Simulation summary

- gas-phase ion-pair formation e⁻ + WO2(NMe2) → WO2⁻ + NMe2⁺ + e⁻: B2GP-PLYP-D3(BJ)//ωB97X-D3(BJ) (remark: not checked against measurements; spin-contaminated; a ground state's spin is unsure; the ion is taken intact, though it has a lower isomer) thermodynamic threshold (T = 0 K) 11.29 eV
- gas-phase dissociative ionization e⁻ + BCl(NMe3) → BCl⁺ + NMe3 + 2 e⁻: CCSD(T)//ωB97X-D3(BJ) (remark: not checked against measurements) thermodynamic threshold (T = 0 K) 10.54 eV
- gas-phase ion-pair formation e⁻ + Ir(acac)(cod) → Ir(acac)⁻ + cod⁺ + e⁻, acac: acetylacetonato, cod: 1,5-cyclooctadiene: ωB97M-V//ωB97X-D3(BJ) (remark: not checked against measurements; a ground state's spin is unsure) thermodynamic threshold (T = 0 K) 12.85 eV
- polar dissociation of an isolated MgCl(OH) molecule to Mg(OH)⁺ and Cl⁻ by electron impact: PBE0-D3(BJ)//ωB97X-D3(BJ) (remark: not checked against measurements) thermodynamic threshold (T = 0 K) 8.69 eV
- gas-phase dissociative ionization e⁻ + Ru(CO)4(NCMe) → Ru(CO)3(NCMe)⁺ + CO + 2 e⁻, NCMe: acetonitrile: PBE0-D3(BJ)//ωB97X-D3(BJ) (remark: not checked against measurements) thermodynamic threshold (T = 0 K) 7.76 eV
- gas-phase ion-pair formation e⁻ + guan → (CH3)2CHNCNCH(CH3)2⁺ + NMe2⁻ + e⁻, parent molecule: the neutral radical of the N,N'-diisopropyl-2-dimethylamidoguanidinato ligand: B2GP-PLYP-D3(BJ)//ωB97X-D3(BJ) (remark: not checked against measurements) thermodynamic threshold (T = 0 K) 8.48 eV
- gas-phase dissociative attachment (e + GaCl₂(OSiH₃) → SiH₃O⁻ + GaCl₂): CCSD(T)//ωB97X-D3(BJ) (remark: not checked against measurements) thermodynamic threshold (T = 0 K) 1.32 eV
- gas-phase dissociative electron attachment e⁻ + SiEt(NMe2) → SiEt + NMe2⁻: r2SCAN-D4//ωB97X-D3(BJ) (remark: not checked against measurements) thermodynamic threshold (T = 0 K) 3.36 eV
- ionizing electron collision with gas-phase CF₃CH=CHF that yields the CF₃CHCH cation, a neutral F atom and 2 free electrons, parent molecule: (E)-1,3,3,3-tetrafluoropropene: PBE0-D3(BJ)//ωB97X-D3(BJ) thermodynamic threshold (T = 0 K) 14.58 eV
- gas-phase ion-pair formation e⁻ + SeH(OMe) → Se(OMe)⁺ + H⁻ + e⁻: PBE0-D3(BJ)//ωB97X-D3(BJ) (remark: not checked against measurements) thermodynamic threshold (T = 0 K) 10.98 eV
- the gas-phase dissociative electron attachment e⁻ + AsMe2 → AsMe + CH3⁻: PBE0-D3(BJ)//ωB97X-D3(BJ) (remark: not checked against measurements) thermodynamic threshold (T = 0 K) 2.61 eV
- electron-induced loss of a singly charged fluorine cation from gas-phase WSF₃ leaving neutral WSF₂ and 2 free electrons: ωB97M-V//ωB97X-D3(BJ) (remark: not checked against measurements) thermodynamic threshold (T = 0 K) 22.26 eV
- polar dissociation of an isolated Ta(GeH₃)Cl₄ molecule to Ta(GeH₃)Cl₃⁺ and Cl⁻ by electron impact: B2GP-PLYP-D3(BJ)//ωB97X-D3(BJ) (remark: not checked against measurements) thermodynamic threshold (T = 0 K) 7.45 eV
- neutral loss of PH₃ on electron ionization of gaseous AlH₂(PH₃) (products: AlH₂⁺ + PH₃ + 2 e⁻): ωB97M-V//ωB97X-D3(BJ) (remark: not checked against measurements) thermodynamic threshold (T = 0 K) 7.46 eV
- gas-phase dissociative attachment (e + Hf(OH)₄ → OH⁻ + Hf(OH)₃): B2GP-PLYP-D3(BJ)//ωB97X-D3(BJ) (remark: not checked against measurements) thermodynamic threshold (T = 0 K) 3.92 eV
- gas-phase dissociative electron attachment e⁻ + HNiPr2 → NHiPr + iPr⁻, parent molecule: diisopropylamine: ωB97M-V//ωB97X-D3(BJ) (remark: not checked against measurements) thermodynamic threshold (T = 0 K) 3.70 eV